{"compound": "Ibam SiS2(010) on P4mm BaTiO3(100)", "method": "r2SCAN+rVV10", "work of separation [J m-2]": 0.441, "shortest film–substrate distance [Å]": 2.79, "interface dipole Δ [eV]": -1.04}
{"compound": "I4/mmm NbPd3(001) on Fm-3m TaN(100)", "method": "r2SCAN+rVV10", "work of separation [J m-2]": 3.48, "shortest film–substrate distance [Å]": 2.10, "ΔΦ (NbPd3 relative to TaN) [eV]": 1.67}
{"compound": "R-3c Ga2O3(10-11) on P213 OsSi(100)", "method": "r2SCAN+rVV10", "work of separation [J m-2]": 2.20, "shortest film–substrate distance [Å]": 1.70, "interface dipole Δ [eV]": 0.618}
{"compound": "P6/mmm Li3N(10-10) on Cmc21 K2S3(010)", "method": "r2SCAN+rVV10", "work of separation [J m-2]": 0.547, "shortest film–substrate distance [Å]": 2.46, "interface dipole Δ [eV]": 1.03}
{"compound": "Fm-3m Na2S(111) on I4/mmm Ba2SnO4(001)", "method": "r2SCAN+rVV10", "work of separation [J m-2]": 0.669, "shortest film–substrate distance [Å]": 2.23, "interface dipole Δ [eV]": 0.238}
{"compound": "P-6m2 WC(10-10) on P63/mmc CaIn2P2(0001)", "method": "r2SCAN+rVV10", "remark": "this method failed a lab check: work of separation", "work of separation [J m-2]": 2.39}
{"compound": "Cmcm BaZnOS(011) on R3m InSe(0001)", "method": "r2SCAN+rVV10", "work of separation [J m-2]": 0.325, "shortest film–substrate distance [Å]": 3.47, "interface dipole Δ [eV]": -0.183}
{"compound": "P63/mmc Cr2AlC(0001) on P63/mmc V2AlC(0001)", "method": "r2SCAN+rVV10", "work of separation [J m-2]": 6.63, "shortest film–substrate distance [Å]": 2.67, "ΔΦ (Cr2AlC relative to V2AlC) [eV]": -0.237}
{"compound": "Pmn21 WTe2(001) on P-3m1 Mg3Nb6O11(0001)", "method": "r2SCAN+rVV10", "remark": "this method failed a lab check: work of separation", "work of separation [J m-2]": 0.986}
{"compound": "P21/m Nb2Se3(10-1) on Fm-3m YN(100)", "method": "r2SCAN+rVV10", "remark": "this method failed a lab check: work of separation", "work of separation [J m-2]": 0.843}
{"compound": "I4/mmm TaNi2(001) on I-42d AgGaS2(110)", "method": "r2SCAN+rVV10", "remark": "this method failed a lab check: work of separation", "work of separation [J m-2]": 2.63}
{"compound": "Pnma SrZnO2(001) on F-43m BAs(111)A, lattice match 2", "method": "r2SCAN+rVV10", "work of separation [J m-2]": 2.61, "shortest film–substrate distance [Å]": 1.45, "interface dipole Δ [eV]": -0.955}